DFT results

NiPtGe in P4/nmm, (111) face, non-spin-polarized by r²SCAN → work function 4.99 eV
zircon-type ScPO4 in I41/amd by r²SCAN → electronic permittivity by r2SCAN 3.55
defect of charge −1 in silicon comprising 1 added C, 1 added N, 2 added H and 1 missing Si (geometry 698363) by our DFT code (PBEsol) → energy from the start -1.57 eV
Pt6In2Sn2B in R-3m by r²SCAN → formation energy -0.42 eV/atom
LaNi2Th2N5 in Immm by r²SCAN → density 9.50 g/cm³, energy above competing phases -5 meV/atom, cohesive energy 6.10 eV/atom, states at Fermi level 0.30 per eV per atom
Ba5CaO6 in P-3m1 by r²SCAN → theoretical least direct gap 2.49 eV
Ba2CuO2I in R-3m by r²SCAN+rVV10 → net magnetic moment 0.00 μB/atom
YHSe in R-3m, non-spin-polarized by r²SCAN+rVV10 → volume 21.9 Å³/atom
AcNiGe2 in Cmcm, (150) face, non-spin-polarized by r²SCAN → work function 3.50 eV
LiScZrTe4 in P3m1 by r²SCAN+rVV10 → volume 27.6 Å³/atom
CaNi2Si2 in I4/mmm, (103) surface, no spin by r²SCAN → surface energy 1.33 J/m2
tin in silver at −1.5 GPa and 400 °C by PBEsol energies in the five-frequency model (remark: positive pressure is hydrostatic tension) → activation energy of the solute's diffusion 1.74 eV
BaPd2Ge2 in I4/mmm, (001) surface by r²SCAN → surface energy 0.76 J/m2
HfPdPb in P4mm by r²SCAN+rVV10 → volume 21.6 Å³/atom
Ba3BiAlO3 in P21/m by DD-RSH-CAM → theoretical band gap by DD-RSH-CAM 1.81 eV
Al12As in R-3m by r²SCAN → net magnetic moment 0.00 μB/atom
Tb2W2Si2C in C2/m by PBEsol (remark: 4f moments left out) → net magnetic moment 0.00 μB/atom
Ca3Bi2Cl12 in P312 by HSE06 → theoretical band gap 4.84 eV
KVO3·H2O in Pna21, compare: mixture by RPBE → volume in RPBE 14.60 Å³ per atom, formation energy in RPBE -1.743 eV per atom
ReIr in Pmma by r²SCAN → formation energy -0.32 eV/atom
Li2SnF6 in P-31m by HSE06 → theoretical band gap 7.88 eV
CeIr in Cmcm, (010) surface by r²SCAN+rVV10 → surface energy 1.23 J/m2
Sr3GaP3 in Cmce by the study of doping limits (r²SCAN+rVV10, against HSE06's band edges) → p-type doping limit above the valence-band top -0.15 eV, n-type doping limit below the conduction-band bottom -0.15 eV
Re4Ga3Si5 in P4mm by r²SCAN → net magnetic moment 0.00 μB/atom
CrOCl in Pmmn by r²SCAN+rVV10 (remark: the magnetic order is undecided) → largest atomic moment 2.44 μB, magnetisation 0.74 T, lead of parallel spins over the best other order 0.1 meV per magnetic atom
PdHgCd2 in Fm-3m by r²SCAN → theoretical band gap 0.00 eV
SnO containing 10^17.65 Tl atoms/cm³, grown at 475 °C and anion richness 1 (0 = anion-poor, 1 = anion-rich) by VASP (PBEsol with hybrid band edges) → log10 of the holes per cm³ 17.63, acceptor level 0.0606 eV, supersaturation -0.286 eV
NbRuAs in Pnma, (210) surface by PET-MAD → transition-state energy for splitting N2 by a learned potential, which relaxed the structures 0.84 eV, adsorption energy of whole N2 by a learned potential, which relaxed the structures -0.75 eV, energy of N2's fragments side by side by a learned potential, which relaxed the structures -0.40 eV
CdUO4 in R-3m, element: O, temperature: 1200, vacancies: 2 by PET-OMat, by classical dynamics → log10 of O's ionic conductivity (or its upper limit) at 1200 K with 2% of its sites empty, in dynamics under a universal potential 0.30 S/cm, activation energy of O's diffusion with 2% of its sites empty, in dynamics under a universal potential 0.64 eV
RaAl3 in Cmcm by r²SCAN → formation energy -0.14 eV/atom
cubic LaCoO3, element: O, temperature: 1200, vacancies: 2 by PET-MAD corrected by r²SCAN+U, by classical dynamics (remark: an upper limit) → log10 of O's tracer diffusion coefficient (or its upper limit) at 1200 K with 2% of its sites empty, in dynamics under a potential corrected by DFT -8.46 cm²/s, log ionic conductivity of O (or its upper limit) at 1200 K with 2% of its sites empty -2.95 log₁₀ of S/cm
MgAl2O4 spinel, (110) face by r²SCAN → ionization energy 6.20 eV